DFT results

H2O2/HCl-mediated oxidation of the Ge-Ge bond of Ge(GeH3)2(OH)-GeH3 (cluster model for Ge) in water, 3 further explicit waters, etchant at 1 mol/L, its parts already together, one-step oxidation by ωB97M-V/C-PCM//B3LYP-D4 (remark: this method missed its lab check) => reactant-complex free energy at 25 °C, referenced to the free reactants 11.3 kJ/mol, G_TS − G_reactants (separated reactants) for making 2 Ge-O bonds and breaking Ge-Ge and O-O, at 25 °C 127.5 kJ/mol, G(product complex) − G(separated reactants) at 25 °C -351.0 kJ/mol
hydrolysis of the Si–O bond in SiF3-OSn(OH)3 (tin silicate cluster model) by water in aqueous solution, 3 further explicit waters, in pure water, associative path by ωB97M-V/C-PCM//B3LYP-D4 (remark: this method missed its lab check; includes the metal's uptake of water; the metal may hold too few waters; forms with a further bridge, which can be much lower, were left out) => reactant-complex free energy at 25 °C, referenced to the free reactants -55.6 kJ/mol, G_rel of the 1st TS (forming Si–O bond, 25 °C, zero at separated reactants) -27.2 kJ/mol, relative free energy ΔG of the adduct IM1 at 25 °C (separated reactants taken as zero) -32.4 kJ/mol, Gibbs free energy change from the separated reactants to the second intermediate, an adduct, at 25 °C -42.8 kJ/mol, free energy of the third transition state (2 hydrogen transfers) relative to the isolated reactants at 25 °C -8.1 kJ/mol, G(INT3, adduct) − G(separated reactants) at 25 °C -34.0 kJ/mol
aqueous-phase scission of the Si–Si bond in Si(OH)3-Si(OH)3 (a molecular model of silicon) by HF, 3 further explicit waters, etchant at 1 mol/L, associative path by PBE0-D3(BJ)/SMD//B3LYP-D4 (remark: this method missed its lab check) => reactant-complex free energy at 25 °C, referenced to the free reactants 13.6 kJ/mol, G_rel of the 1st TS (forming Si–F bond, 25 °C, zero at separated reactants) 51.6 kJ/mol, relative free energy ΔG of the adduct IM1 at 25 °C (separated reactants taken as zero) 38.2 kJ/mol, G(TS2) − G(separated reactants) for the Si–Si bond-breaking step at 25 °C 83.3 kJ/mol, relative free energy of the bond-cleaved second intermediate bearing a new group on its center (25 °C, sum of isolated reactants set to zero) 56.9 kJ/mol, free energy of the third transition state (2 hydrogen transfers) relative to the isolated reactants at 25 °C 55.8 kJ/mol
Si-O bond breaking by H2F3⁻(aq) in SiO2 modeled as a Si(OSiH3)2(OH)-OH cluster, 3 further explicit waters, etchant at 1 mol/L, associative path by ωB97M-V/SMD//B3LYP-D4 (remark: this method missed its lab check) => reactant-complex free energy at 25 °C, referenced to the free reactants 12.6 kJ/mol, relative Gibbs energy of TS1 (Si-F bond forming and H transfer, 25 °C, separated reactants taken as zero) 46.3 kJ/mol, Gibbs free energy change for forming the intermediate adduct from the separated reactants at 25 °C 21.1 kJ/mol, relative free energy of TS2 at 25 °C (Si-O cleavage, separated reactants taken as zero) 24.3 kJ/mol, G(product complex) − G(separated reactants) at 25 °C 6.2 kJ/mol
aqueous oxidation of the Si-Sb bond of Si(OH)3-SbH2 (a cluster model of antimony-doped silicon) by HO2⁻, 3 further explicit waters, etchant at 1 mol/L, multistep oxidation by PBE0-D3(BJ)/SMD//B3LYP-D4 (remark: this method missed its lab check) => reactant-complex free energy at 25 °C, referenced to the free reactants -19.1 kJ/mol, G_rel of the 1st TS (forming Si–O bond, 25 °C, zero at separated reactants) 24.1 kJ/mol, Gibbs free energy change for forming the intermediate adduct from the separated reactants at 25 °C 4.8 kJ/mol, TS2 free energy at 25 °C referenced to infinitely separated reactants (Sb-O bond making, Si-Sb and O-O bond breaking, H transfer) 5.3 kJ/mol, G(product complex) − G(separated reactants) at 25 °C -424.1 kJ/mol
the aqueous cleavage of the Si-N bond of SiH(OH)2-NHSiH3 (a cluster model of silicon nitride) by H2PO4⁻, 3 further explicit waters, etchant at 1 mol/L, associative path by ωB97M-V/C-PCM//B3LYP-D4 (remark: this method missed its lab check) => reactant-complex free energy at 25 °C, referenced to the free reactants -1.0 kJ/mol, G_rel of the 1st TS (forming Si–O bond, 25 °C, zero at separated reactants) 58.7 kJ/mol, Gibbs free energy change for forming the intermediate adduct from the separated reactants at 25 °C 2.6 kJ/mol, G(product complex) − G(separated reactants) at 25 °C -30.6 kJ/mol
the aqueous cleavage of the Si-N bond of Si(NHSiH3)2(NH2)-NH2 (a cluster model of silicon nitride) by H2PO4⁻, 3 further explicit waters, etchant at 1 mol/L, associative path by ωB97M-V/C-PCM//B3LYP-D4 (remark: this method missed its lab check) => reactant-complex free energy at 25 °C, referenced to the free reactants 38.4 kJ/mol, G_rel of the 1st TS (forming Si–O bond, 25 °C, zero at separated reactants) 53.8 kJ/mol, relative free energy ΔG of the adduct IM1 at 25 °C (separated reactants taken as zero) -12.6 kJ/mol, Gibbs free energy change from the separated reactants to the second intermediate, an adduct, at 25 °C -12.8 kJ/mol, Gibbs free energy of the second transition state (H transfer) relative to the separated reactants at 25 °C -1.8 kJ/mol, G(INT3, adduct) − G(separated reactants) at 25 °C -4.7 kJ/mol
the aqueous cleavage of the Si-N bond of SiF3-NHBH2 (a cluster model of SiBN) by F⁻, 3 further explicit waters, etchant at 1 mol/L, associative path by r2SCAN-D4/SMD//B3LYP-D4 (remark: this method missed its lab check) => reactant-complex free energy at 25 °C, referenced to the free reactants 18.4 kJ/mol, relative free energy ΔG of the adduct IM1 at 25 °C (separated reactants taken as zero) -31.1 kJ/mol, Gibbs energy of the Si–O bond-forming transition state (TS2) at 25 °C measured from the reactants at infinite separation -11.5 kJ/mol, Gibbs free energy change from the separated reactants to the second intermediate, an adduct, at 25 °C -20.3 kJ/mol, Gibbs free energy of the third transition state (Si–N cleavage with 3 H transfers) relative to the separated reactants at 25 °C 30.9 kJ/mol, G(product complex) − G(separated reactants) at 25 °C -76.6 kJ/mol
breaking of the Ga-P bond in a cluster model of GaP, Ga(OH)2(H2O)-PH2, on reaction with HF in the aqueous phase, 3 further explicit waters, etchant at 1 mol/L, direct path with no adduct by LC-ωPBE-D3(BJ)/SMD//B3LYP-D4 (remark: this method missed its lab check; includes the metal's uptake of water; the metal may hold too few waters) => reactant-complex free energy at 25 °C, referenced to the free reactants -15.0 kJ/mol, TS1 Gibbs energy minus the sum of the isolated reactant Gibbs energies (H transfer, T = 25 °C) 28.3 kJ/mol, Gibbs free energy of the intermediate (bond intact, no new ligand other than water on the metal) relative to the separated reactants at 25 °C 2.2 kJ/mol, Gibbs energy of the second transition state relative to the separated reactants (Ga-F forms, Ga-P breaks and H transfer, 25 °C) 28.0 kJ/mol, G(product complex) − G(separated reactants) at 25 °C -31.3 kJ/mol
Ti–O bond cleavage by HF in the titanium silicate cluster model Ti(OSiH3)2(OH)-OSiH3 in aqueous solution, 3 further explicit waters, etchant at 1 mol/L, a path on which the metal first binds the new group by PBE0-D3(BJ)/SMD//B3LYP-D4 (remark: this method missed its lab check; includes the metal's uptake of water; the metal may hold too few waters; forms with a further bridge, which can be much lower, were left out) => reactant-complex free energy at 25 °C, referenced to the free reactants 15.0 kJ/mol, relative Gibbs energy of TS1 (Ti-F bond forming and H transfer, 25 °C, separated reactants taken as zero) 33.5 kJ/mol, Gibbs free energy of the first intermediate (bond intact, new non-water ligand on the metal) relative to the separated reactants at 25 °C -18.2 kJ/mol, Gibbs free energy of the second transition state (H transfer) relative to the separated reactants at 25 °C 15.9 kJ/mol, Gibbs free energy of the second intermediate (bond intact, new non-water ligand on the metal) relative to the separated reactants at 25 °C 8.3 kJ/mol, G_rel of the 3rd TS (Ti-O bond-breaking step, T = 25 °C, zero at isolated reactants) 28.5 kJ/mol
cleavage by aqueous HF2⁻ of the P–O bond in the PSG cluster model PO(OH)2-OPO(OH)2, 3 further explicit waters, etchant at 1 mol/L, associative path by ωB97M-V/C-PCM//B3LYP-D4 (remark: this method missed its lab check) => reactant-complex free energy at 25 °C, referenced to the free reactants -51.3 kJ/mol, relative free energy ΔG of the adduct IM1 at 25 °C (separated reactants taken as zero) 7.8 kJ/mol
aqueous cleavage of the Si-O bond of Si(OH)3-OC2H5 (a cluster model of deposited SiO2) by water, 3 further explicit waters, in pure water, associative path by PBE0-D3(BJ)/SMD//B3LYP-D4 (remark: this method missed its lab check) => reactant-complex free energy at 25 °C, referenced to the free reactants 4.9 kJ/mol, G_rel of the 1st TS (forming Si–O bond, 25 °C, zero at separated reactants) 66.9 kJ/mol, relative free energy ΔG of the adduct IM1 at 25 °C (separated reactants taken as zero) 61.4 kJ/mol, Gibbs free energy change from the separated reactants to the second intermediate, an adduct, at 25 °C 89.7 kJ/mol, G(INT3, adduct) − G(separated reactants) at 25 °C 58.8 kJ/mol, G(product complex) − G(separated reactants) at 25 °C 3.8 kJ/mol